Calculated properties

[PBEsol on HSE06 geometries] 4H-silicon carbide, fluorine interstitial defect complexed with a titanium substitutional on silicon, 4H polytype, charge 0, spin 1/2, on the quasi-cubic site of Si, about Cs symmetry, nucleus: C with 4 Si at 1.86 to 1.89 Å, 3.86 Å from the atom with the most spin, mean of 2 alike (remark: this charge is never the stable one): isotropic ¹³C hyperfine coupling constant = 27.6 MHz, dipolar ¹³C hyperfine coupling constant T (A∥ = a_iso + 2T) = 0.80 MHz, integrated spin magnetization in the atom's Voronoi volume = 0.011 electrons
[PBEsol on HSE06 geometries] C (Fd-3m), Al on C's site next to N on C's site, charge -1, spin 1/2, about Cs symmetry, nucleus: C with 4 C at 1.53 to 1.54 Å, 3.73 Å from the atom with the most spin, mean of 2 alike: isotropic ¹³C hyperfine coupling constant = 16.3 MHz, dipolar ¹³C hyperfine coupling constant T (A∥ = a_iso + 2T) = 1.09 MHz, integrated spin magnetization in the atom's Voronoi volume = 0.011 electrons